DFT results

r2SCAN+rVV10 run on Ag3Ga8InSe14 [No. 8] finished: gallium 4s band centre (filled states only, valence band top at zero) = -7.31 eV, 4p-projected electron count per Ga site in the occupied bands = 1.7, 4p-projected electron count per Se site in the occupied bands = 4.5, selenium 4p band centre (filled states only, valence band top at zero) = -2.71 eV
r2SCAN+rVV10 run on K3LiU3S8 [R-3m] finished: sulfur 3p band centre (filled states only, valence band top at zero) = -2.88 eV
r2SCAN+rVV10 run on Br5GeRb2Tl [No. 36] finished: germanium 4s band centre (filled states only, valence band top at zero) = -6.68 eV, 4p-projected electron count per Ge site in the occupied bands = 1.7, 4p-projected electron count per Br site in the occupied bands = 5.5, bromine 4p band centre (filled states only, valence band top at zero) = -2.37 eV
r2SCAN+rVV10 run on Li2PbCdBr6 [R3] finished: bromine 4p band centre (filled states only, valence band top at zero) = -1.68 eV
r2SCAN+rVV10 run on Ba2Cs3Te6U [No. 12] finished: uranium 5f band centre (filled states only, valence band top at zero) = -0.50 eV, 5s-projected electron count per Te site in the occupied bands = 1.8, tellurium 5s band centre (filled states only, valence band top at zero) = -9.54 eV, 5p-projected electron count per Te site in the occupied bands = 4.9, tellurium 5p band centre (filled states only, valence band top at zero) = -1.01 eV
r2SCAN+rVV10 run on AuCl6Na2Sb [No. 1] finished: chlorine 3p band centre (filled states only, valence band top at zero) = -2.58 eV
r2SCAN+rVV10 run on AsCl4GaHg3S [No. 186] finished: chlorine 3p band centre (filled states only, valence band top at zero) = -2.55 eV
r2SCAN+rVV10 run on PbTe [No. 139] finished: tellurium 5p band centre (filled states only, valence band top at zero) = -2.36 eV
r2SCAN+rVV10 run on InLiSeTe [No. 24] finished: tellurium 5p band centre (filled states only, valence band top at zero) = -1.44 eV, 4p-projected electron count per Se site in the occupied bands = 4.8, selenium 4p band centre (filled states only, valence band top at zero) = -1.85 eV
r2SCAN+rVV10 run on Ag2Br8KNb [No. 2] finished: bromine 4p band centre (filled states only, valence band top at zero) = -2.72 eV
r2SCAN+rVV10 run on Ag2Al2STe3 [No. 5] finished: tellurium 5p band centre (filled states only, valence band top at zero) = -2.50 eV, 3p-projected electron count per S site in the occupied bands = 4.8, sulfur 3p band centre (filled states only, valence band top at zero) = -3.80 eV
r2SCAN+U+rVV10 run on Br6In2KTi [No. 2] finished: titanium 3d band centre (filled states only, valence band top at zero) = -2.41 eV, 4p-projected electron count per Br site in the occupied bands = 5.4, bromine 4p band centre (filled states only, valence band top at zero) = -2.74 eV
r2SCAN+U+rVV10 run on TlMn2InBr8 [C2/m] finished: indium 5s band centre (filled states only, valence band top at zero) = -6.41 eV, 5p-projected electron count per In site in the occupied bands = 1.5, 4p-projected electron count per Br site in the occupied bands = 5.5, bromine 4p band centre (filled states only, valence band top at zero) = -1.86 eV
r2SCAN+rVV10 run on AgGa4InTe8 [No. 5] finished: gallium 4s band centre (filled states only, valence band top at zero) = -7.15 eV, 4p-projected electron count per Ga site in the occupied bands = 1.9, 5s-projected electron count per Te site in the occupied bands = 1.7, tellurium 5s band centre (filled states only, valence band top at zero) = -11.14 eV, 5p-projected electron count per Te site in the occupied bands = 4.3, tellurium 5p band centre (filled states only, valence band top at zero) = -2.65 eV
r2SCAN+rVV10 run on CsGeS2SeTl [No. 12] finished: germanium 4s band centre (filled states only, valence band top at zero) = -9.71 eV, 4p-projected electron count per Ge site in the occupied bands = 2.2, 4p-projected electron count per Se site in the occupied bands = 4.6, selenium 4p band centre (filled states only, valence band top at zero) = -1.48 eV, 3p-projected electron count per S site in the occupied bands = 4.7, sulfur 3p band centre (filled states only, valence band top at zero) = -2.20 eV
r2SCAN+rVV10 run on CrS4Sb [No. 12] finished: sulfur 3p band centre (filled states only, valence band top at zero) = -2.62 eV
r2SCAN+rVV10 run on Br3Cl4Nb3S [No. 156] finished: chlorine 3p band centre (filled states only, valence band top at zero) = -3.83 eV
r2SCAN+rVV10 run on CsSnSe3 [P-1] finished: selenium 4p band centre (filled states only, valence band top at zero) = -1.86 eV
r2SCAN+rVV10 run on AtBr4In5 [No. 12] finished: bromine 4p band centre (filled states only, valence band top at zero) = -3.37 eV
r2SCAN+rVV10 run on CoCs2NbS4 [No. 2] finished: sulfur 3p band centre (filled states only, valence band top at zero) = -3.25 eV
r2SCAN+rVV10 run on Ac2Cl7K [No. 166] finished: chlorine 3p band centre (filled states only, valence band top at zero) = -1.15 eV
r2SCAN+rVV10 run on GaTe [R3m] finished: tellurium 5p band centre (filled states only, valence band top at zero) = -3.15 eV
r2SCAN+rVV10 run on Rb2KAmCl6 [R-3m] finished: americium 5f band centre (filled states only, valence band top at zero) = -0.64 eV, 3p-projected electron count per Cl site in the occupied bands = 5.6, chlorine 3p band centre (filled states only, valence band top at zero) = -2.61 eV
r2SCAN+rVV10 run on BaCa2PbI8 [P2/m] finished: iodine 5p band centre (filled states only, valence band top at zero) = -1.31 eV